[r2SCAN+D3(BJ)-ATM] Ca3PdZn8 (C2/m), (100) surface, 13.1 Å film: E_surf = 1.0 J m⁻²
[DFT-r2SCAN] HfTiNi₂Si₈ (P1), neutral Vac_Si defect (site 7 of 8), 36-atom cell, from the pure elements: defect formation enthalpy ΔHf = 1.3 eV
[rSCAN] BaMg7Al5 (Cm), neutral Al interstitial, 26-atom cell, from the pure elements (remark: doubtful: it includes the strain energy of another functional's geometry): defect formation enthalpy ΔHf = 1.3 eV
[DFT-r2SCAN] La2Cu3Al (P63/mmc), neutral Cu-on-Al antisite, 36-atom cell: DOS near EF (about ±0.4 eV) = 0.509 states/eV per atom
[DFT-HSE06] Ba₄GeP (P4/mmm), neutral Vac_P defect, 24-atom cell (remark: doubtful: the average over energy may be far from the value at the Fermi level itself, and can even change the other way): DOS near EF (about ±0.4 eV) = 0.551 states/eV per atom
[DFT-HSE06] ThPo2Br2 (C2/m), (001) surface, 13.5 Å film: EA = 5.0 eV
[rMS-RPBEl] Hf₂RuZn (P4/mmm) (remark: doubtful: it includes the strain energy of another functional's geometry): ΔHf = -0.5 eV per atom
[DFT-PBEsol] MgGeO₃, (110) slab, about 8 Å thick, with Se for the outermost O: calculated E_gap = 0.0 eV
[DD-RSH-CAM] Nb₂O₅ (C2/m) (remark: doubtful: a label or description may not fit the structure that was computed): calculated width of the largest electronic gap close to EF = 5.695 eV, calculated occupied-unoccupied gap = 5.695 eV; vs observed: Nb2O5 (amorphous): band gap 3.4 eV
[DFT-r2SCAN] RbK3Te2Br8I4 (Pm): volume per atom = 38 Å³ per atom
[DFT-PBEsol] ZrAgAl (P-62m), (10-10) surface, 17.6 Å film: work function φ = 3.8 eV
[DFT-HSE06] BaMoO4 (P21/m): length of lattice vector a = 4.768 Å, b-axis length = 5.910 Å, c-axis lattice parameter = 7.589 Å, crystal density = 4.641 g/cm^3, mean NN distance = 1.893 Å, β angle of the conventional unit cell = 95.90 °; vs observed: BaMoO4 (tetragonal, I41/a): density 5.01 g/cm³ (298 K)
[PET-OMAD-S+D3(BJ) (machine-learned potential)] K₂NaLiAg₄I₈ (P222) (remark: doubtful: the cell and its end members may not have kept one structure): KLiAg₂I₄–KNaAg₂I₄ mixing energy (I222 endmembers as reference) = 7.091 meV atom⁻¹
[DFT (LDA)] GaAl₃B₂P₆ (C2), Si_P defect (next to 2 Al and 2 B), 1 in 18 (remark: doubtful: the moment doesn't fit the electron count, so bands are partly filled on this k-mesh): calculated width of the largest electronic gap close to EF = 0.233 eV, calculated occupied-unoccupied gap = 0.000 eV
[DFT-PBEsol] HfSnS₂Te₂ (Imma), neutral Sn_Hf defect, 24-atom cell: DOS near EF (about ±0.4 eV) = 0.337 states/eV per atom
[DFT-PBEsol] MgY3Ir2RhZn2 (Amm2), (010) surface, 12.3 Å film: calculated E_gap = 0.0 eV
[SG4] Ti₃WAl₂ (P4/mmm), neutral Heᵢ defect, 24-atom cell: DOS near EF (about ±0.4 eV) = 0.728 states/eV per atom
[SCAN+rVV10] Pd₅SnSi (P4/mmm): DOS near EF (about ±0.4 eV) = 0.200 states/eV per atom
[rev-vdW-DF2] InSiTe₃ (P3̄1m), Cd_In defect, 1 in 6: energy of substitution = 0.4 eV
[AM05] MgCd₄S₃Se₂ (P1), neutral Mg_Cd defect (next to 3 S and 1 Se), 30-atom cell, from the pure elements (remark: doubtful: it includes the strain energy of another functional's geometry): defect formation enthalpy ΔHf = -1.4 eV
[BEEF-vdW] AgAuPdSn (F4̄3m) (remark: doubtful: it includes the strain energy of another functional's geometry): ΔHf = -0.2 eV per atom
[TASK] Pt₄Co (I4/m): magnetic moment = 0.8 μB/atom
[BEEF-vdW] Hf₄CuZn₃ (P4/mmm), (110) face, 11.4 Å film: DOS near EF (about ±0.2 eV) = 0.951 states/eV per atom
[optPBE-vdW] Ni₂CuBi₄ (P2₁/m), Au_Cu defect, 1 in 4: DOS near EF (about ±0.4 eV) = 0.403 states/eV per atom
[DFT-HSE06] Zr₂ZnSi (Amm2), (010) face, 7.6 Å film: calculated E_gap = 0.0 eV
[DFT-PBEsol] Ca₂CuF₈ (C2/m), (100) face, 13.3 Å film: largest atomic spin magnetic moment = 0.522 μB
[DFT-r2SCAN] AgCuSb (P4/nmm), (001) face, 12.6 Å film: mean NN distance = 2.711 Å, geometric slab thickness excluding atomic radii = 9.855 Å, shortest interatomic distance d_min = 2.680 Å
[DFT-PBEsol] monoclinic InVO₄ (C2/m), Nb_In defect (site 2 of 2), 1 in 4: calculated width of the largest electronic gap close to EF = 2.442 eV, calculated occupied-unoccupied gap = 0.023 eV
[DFT-r2SCAN] Sc₂RhPd (P4/mmm), Li_Pd defect, 1 in 8: energy of substitution = 1.7 eV
[DFT-PBEsol] Nb₂Au (P4/nmm), (100) face, 6.7 Å film: work function φ = 3.9 eV
[DFT-HSE06] ordered Hf₀.₂₅Zr₀.₇₅P (P3m1), neutral Vac_P defect (site 4 of 4), 32-atom cell, from the pure elements (remark: doubtful: it includes the strain energy of another functional's geometry): defect formation enthalpy ΔHf = 4.2 eV
[AM05] LaY2RhPd2Sn3 (Amm2) (remark: doubtful: it includes the strain energy of another functional's geometry): ΔHf = -0.9 eV per atom